Calculated properties

WS2, sheet, two layers, turned 180°, S over S
functional: optB88-vdW
bilayer binding energy: 0.312 J/m^2

InSe (indium monoselenide), isolated sheet, bilayer, one layer rotated by 180°, Se at the hollow site
functional: optB86b-vdW
bilayer binding energy: 0.302 J/m^2

SbBiSeTe2, isolated sheet, parallel-stacked bilayer, Te on top of Te
functional: r2SCAN+rVV10
bilayer binding energy: 0.173 J/m^2

MoSe2, sheet, two layers, parallel, Se over Se
functional: PBE+D3(BJ)
bilayer binding energy: 0.353 J/m^2